DFT results

Ag at an interstitial site in 4H-SiC (spin-polarized, total moment 1 μB at charge state 0 and 0 μB at charge state -1, not the lowest-energy structure but a metastable one at charge state 0) was studied in DD-r²SCAN + one-dimensional multiphonon theory with HSE06 coupling (remark: one charge is never the lowest (negative U); such values missed their lab check badly, and real capture can be far faster), where its direct multiphonon-emission cross section for conduction-band electron capture at 300 K, q = 0 equals 1.8e-17 cm².
Within HISS + one-dimensional multiphonon theory with HSE06 coupling, a pair made of a N dopant on an O site and H at an interstitial site in monoclinic HfO2 in P21/c, #14 (O sublattice position coordinated by 4 Hf atoms, mean separation 2.20 Å, total spin magnetization 1 μB (charge state -1), 0 μB (charge state -2), metastable state of the -1 defect) (remark: one charge is never the lowest (negative U); the pair isn't bound at some charges; one vibration describes it poorly; the host also self-traps holes; from an extrapolated curve; other routes probably dominate; near or past the s-wave limit, so it only shows fast capture; such values missed their lab check badly, and real capture can be far faster) is found to have a direct non-radiative multiphonon capture cross-section for holes at 300 K, defect initially in charge state -2 of 1.2e-18 cm².
A Mn dopant on a La site in A-type La2O3 (spin-polarized, total moment 3 μB at charge state +1 and 4 μB at charge state 0, not the lowest-energy structure but a metastable one at charge state +1) was studied in HSE06 + one-dimensional multiphonon theory (remark: one charge is never the lowest (negative U); may be a broken-symmetry spin state; the host also self-traps holes; from an extrapolated curve; such values missed their lab check badly, and real capture can be far faster), where its direct non-radiative multiphonon capture cross-section for holes at 300 K, defect initially in charge state 0 equals 3e-15 cm², its direct non-radiative multiphonon capture cross-section for holes at 150 K, defect initially in charge state 0 equals 3.6e-15 cm², its direct non-radiative multiphonon capture cross-section for holes at 450 K, defect initially in charge state 0 equals 2.7e-15 cm², its direct multiphonon rate coefficient for hole capture at T = 300 K into the defect with initial charge q = 0 equals 2.4e-08 cm³/s and its apparent activation energy E_σ for hole capture at charge 0, from the cross-section near 300 K equals -0.01 eV.
A vacancy of O next to a vacancy of O in InGaZnO4 in P2/m (with its cations ordered, on the O site with 2 Ga + 2 Zn neighbours at a mean 1.99 Å and the O site with 2 Ga + 2 Zn neighbours at a mean 1.99 Å, net spin 1 μB at charge +1 and 0 μB at charge 0, in a metastable form at charge +1) was studied in r²SCAN + one-dimensional multiphonon theory with HSE06 coupling (remark: one charge is never the lowest (negative U); other routes probably dominate; depends on where the coupling is taken; such values missed their lab check badly, and real capture can be far faster), where its direct non-radiative multiphonon capture cross-section for holes at 300 K, defect initially in charge state 0 equals 9.1e-21 cm².
A N vacancy in β-Si3N4 (at the N site with 3 Si neighbors (average distance 1.73 Å), spin moment 0 μB in the +1 charge state and 1 μB in the 0 charge state) was studied in HSE06 + one-dimensional multiphonon theory (remark: the carrier changes its orbital on the way; from an extrapolated curve; other routes probably dominate; such values missed their lab check badly, and real capture can be far faster), where its direct multiphonon-emission cross section for conduction-band electron capture at 300 K, q = +1 equals 1.7e-21 cm², its direct multiphonon-emission cross section for conduction-band electron capture at 150 K, q = +1 equals 4.7e-22 cm², its direct multiphonon-emission cross section for conduction-band electron capture at 450 K, q = +1 equals 8e-21 cm², its direct multiphonon rate coefficient for electron capture at T = 300 K into the defect with initial charge q = +1 equals 2.3e-14 cm³/s and its activation energy of the electron capture cross-section near 300 K, charge state +1 equals 0.08 eV.
Interstitial Cr in diamond cubic Si in Fd-3m (net spin 5 μB at charge +1 and 4 μB at charge 0) was studied in HSE06 + one-dimensional multiphonon theory (remark: one charge would lose its carrier to a band; depends on the cell's size; near or past the s-wave limit, so it only shows fast capture; such values missed their lab check badly, and real capture can be far faster), where its direct multiphonon-emission cross section for conduction-band electron capture at 300 K, q = +1 equals 4.8e-14 cm², its direct multiphonon-emission cross section for conduction-band electron capture at 150 K, q = +1 equals 1.1e-13 cm², its direct multiphonon-emission cross section for conduction-band electron capture at 450 K, q = +1 equals 2.9e-14 cm², its direct multiphonon rate coefficient for electron capture at T = 300 K into the defect with initial charge q = +1 equals 1e-06 cm³/s and its activation energy of the electron capture cross-section near 300 K, charge state +1 equals -0.03 eV.
Within r²SCAN + one-dimensional multiphonon theory with HSE06 coupling, a vacancy of O next to a vacancy of O in beta-Ga2O3 in C2/m (on the O site with 3 Ga neighbours at a mean 1.87 Å and the O site with 3 Ga neighbours at a mean 1.87 Å, net spin 1 μB at charge +1 and 0 μB at charge 0, in a metastable form at charge +1) (remark: one charge is never the lowest (negative U); the host also self-traps holes; depends on where the coupling is taken; such values missed their lab check badly, and real capture can be far faster) is found to have a direct non-radiative multiphonon capture cross-section for holes at 300 K, defect initially in charge state 0 of 1.8e-15 cm².
A Mn dopant on a Ga site in GaN (spin state with total moment 3 μB for defect charge +1 and 4 μB for defect charge 0) was studied in HISS + one-dimensional multiphonon theory with HSE06 coupling (remark: from an extrapolated curve; such values missed their lab check badly, and real capture can be far faster), where its direct non-radiative multiphonon capture cross-section for holes at 300 K, defect initially in charge state 0 equals 1.6e-14 cm².
A Zr dopant on an Al site in AlN (spin state with total moment 0 μB for defect charge +1 and 1 μB for defect charge 0) was studied in DD-r²SCAN + one-dimensional multiphonon theory with HSE06 coupling (remark: the carrier changes its orbital on the way; from an extrapolated curve; other routes probably dominate; such values missed their lab check badly, and real capture can be far faster), where its direct multiphonon-emission cross section for conduction-band electron capture at 300 K, q = +1 equals 2.7e-17 cm².